First-principles data

## Au2CrO2 [P-3m1], (0001) plane strained biaxially by +1%, remaining dimensions unchanged
AM05 results
spin polarisation near the Fermi level: 87.36 %
largest spin moment on one atom: 2.208 μB